First-principles data

Compound; Space group; Theory; Density of states N(E) averaged over approximately EF ± 0.2 eV [states/eV per atom]; Average Fermi velocity [10⁵ m/s]; Shear modulus (VRH average) [GPa]; E_VRH [GPa]; Elastic constant C11 [GPa]; Elastic constant C12 [GPa]
B2 LaMg; Pm-3m; PBE; 1.051; 3.431; 20.34; 51.01; 46.08; 28.85